DFT results

RPBE ΔSCF on r²SCAN+rVV10 geometries run on clean (0001) surface of ruthenium, surface Ru atom (bonded to 9 Ru, and to Ga of the adsorbate; level with the adsorbate-free surface's top heavy atom; one of 3 alike) beside reacted GaEt3 (split into C2H5Ga (on Ru) and 2 × C2H5 (on Ru)), 0.99 nm⁻² coverage (remark: its lab check passed, but had no case like this; other products may be lower) finished: Fermi-referenced Ru 3d5/2 XPS binding energy calibrated to a single measured peak = 279.61 eV, Ru 3d5/2 CLS relative to the substrate component = -0.39 eV